According to r2SCAN with HSE06 band edges, substitutional Pr on the Sr site (PrSr) in Sr₂MgMoO₆ (strontium magnesium molybdate) [I4/m] (remark: further charges may be stable; Its formation energy is below zero at every Fermi level, so either the crystal takes up this defect in bulk, or a competing phase that would limit it isn't listed; 4f levels left out) has a charge-state transition level (+1/0) referenced to the VBM of 2.94 eV and a donor ionization energy (+1/0) of 0.61 eV. At the r2SCAN+rVV10 with HSE06 band edges level, a Cu interstitial (Cuᵢ) in trigonal selenium (under the most favorable growth conditions for the defect) shows an E_form (EF at midgap) of 1.36 eV. At the r2SCAN with HSE06 band edges level, a H interstitial (Hᵢ) in wurtzite boron nitride (remark: further charges may be stable) shows a charge-state transition level (+1/−1) referenced to the VBM of 3.71 eV and a charge-state transition level (+1/−1) under the CBM of 2.83 eV. According to r²SCAN, the (001) surface of BaCuO₂ (barium cuprate) [Cmcm] (top layer BaCuO₂, then BaCuO₂, pattern: 1 of 2 that end so) has an empty surface state depth below EC of 0.31 eV and a tensile surface stress τ averaged over in-plane directions of 1.4 N/m.